DFT results

When LuAlSi2O7 (C2) is calculated with HSE06 (remark: doubtful: it includes the strain energy of another functional's geometry), the excess enthalpy over a mechanical mixture of C2/m Lu₂Si₂O₇ and C2/m Al₂Si₂O₇ is 6.035 meV per atom.